Computed values

compound	system	functional	remark	result
Ruddlesden-Popper Ca2ZrO4	(001) film at +2% biaxial strain, space group Pbca	r2SCAN+rVV10	not checked against measurements	O weight at the valence band maximum (VBM) 0.95; Zr contribution to the conduction band minimum 0.83; Ca contribution to the conduction band minimum 0.13; O contribution to the conduction band minimum 0.05
Mg-doped anatase TiO2 with 1 Mg substituting for Ti and 1 oxygen vacancy per 16 formula units	Pm-symmetry configuration, lowest in energy of those found, stress σ = 0	r2SCAN+rVV10	not checked against measurements	O weight at the valence band maximum (VBM) 0.96; Ti contribution to the conduction band minimum 0.97